Computed values

HfGeTe4 (Cmc2_1) | DFT-PBE | magnetization M 0.00 μ_B/atom
thorium oxide selenide (P4/nmm) | DFT-r2SCAN | magnetization M 0.00 μ_B/atom
V2NiB6 (P6/mmm) | DFT-r2SCAN | magnetization M 0.00 μ_B/atom
Ta3As2Te2 (R3m) | r²SCAN+rVV10 | magnetization M 0.00 μ_B/atom